First-principles data

Ga$_3$Nb$_3$Ti$_3$Zr$_2$Hf in Cmm2; PET-OMAD-S (machine-learned potential); G$_H$ 27.40 GPa; Hill Young's modulus E$_H$ 76.17 GPa; max. Γ phonon freq. (computed cell) 240.9 cm⁻¹; mixing energy relative to HfTiNbGa and ZrTiNbGa in the P4mm structure 0.041 meV atom⁻¹; Poisson's ratio (Voigt–Reuss–Hill average) 0.390; longitudinal acoustic velocity (polycrystalline average) 4.398 km/s
Co$_2$CuScC in P4/mmm; PBEsol+SOC; calculated E$_{gap}$ 0.00 eV
LaLuSbBi in Cm; r2SCAN; density of states N(E) averaged over approximately E$_F$ ± 0.4 eV 0.127 states/eV per atom; max. Γ phonon freq. (computed cell) 137.1 cm⁻¹
GeZr$_2$C$_3$ in P3m1; r2SCAN-L; calculated E$_{gap}$ 0.77 eV
rock-salt TiC in Fm-3m, +1.5% uniaxial strain along [110]; HSE06; density of states N(E) averaged over approximately E$_F$ ± 0.2 eV 0.099 states/eV per atom; strain-induced change in total energy 3.199 meV atom⁻¹; uniaxial stress (tension positive) 7.107 GPa
Ru2GaAl in P4/mmm; r2SCAN; ρ$_{0λ}$ within the basal plane 6.003 10⁻¹⁶ Ω m²; ρ × λ parallel to the c axis 6.111 10⁻¹⁶ Ω m²
Zn$_3$MgSe$_4$ in P$\bar{4}$3m; HISS+SOC (remark: without LO-TO splitting); highest phonon wavenumber at q = 0 (without LO–TO splitting) 304 cm⁻¹
Ni$_3$Pt$_6$Nb$_2$Sc in C2/m; vdW-DF-cx (remark: doubtful: it includes the strain energy of another functional's geometry); mixing energy relative to ScPt$_2$Ni and NbPt$_2$Ni in the P4/mmm structure -56.72 meV atom⁻¹